LiNbO3-type SnMnO3, bismuth substitutional on tin, 1 in 8 / HSE06 / M_tot per cell: 1 Bohr magnetons / largest local magnetic moment (spin contribution): 4.142 Bohr magnetons
hexagonal Mo2SSe3 (space group P-6m2, hexagonal), bismuth substitutional on molybdenum (site 1 of 3), 1 in 12 / r2SCAN+rVV10 (remark: doubtful) / M_tot per cell: 0.468 Bohr magnetons / largest local magnetic moment (spin contribution): 0.201 Bohr magnetons
MgSe2O5 (space group Pbcn), In substituting for Se, 1 in 8 / LDA / M_tot per cell: 1 Bohr magnetons / largest local magnetic moment (spin contribution): 0.275 Bohr magnetons
hexagonal GaInSe2 (space group P-6m2, hexagonal), lead substitutional on gallium, 1 in 8 / vdW-DF2 (remark: doubtful: the moment doesn't fit the electron count, so bands are partly filled on this k-mesh) / M_tot per cell: 0.629 Bohr magnetons / largest local magnetic moment (spin contribution): 0.116 Bohr magnetons
PbBr2, antimony substitutional on lead in a sheet, 25% Sb / LDA / M_tot per cell: 1 Bohr magnetons / largest local magnetic moment (spin contribution): 0.393 Bohr magnetons
tetragonal Cs2FI (space group P4/mbm, tetragonal), selenium substitutional on iodine, 1 in 8 / r2SCAN / M_tot per cell: 0.999 Bohr magnetons / largest local magnetic moment (spin contribution): 0.491 Bohr magnetons
monoclinic WTiO5 (space group Cc, monoclinic), tantalum substitutional on tungsten, 1 in 4 / PBEsol / M_tot per cell: 0.995 Bohr magnetons / largest local magnetic moment (spin contribution): 0.187 Bohr magnetons
defect chalcopyrite Ga2ZnS4, neutral gallium vacancy (site 2 of 2), 35-atom cell / PBEsol / M_tot per cell: 3 Bohr magnetons / largest local magnetic moment (spin contribution): 0.324 Bohr magnetons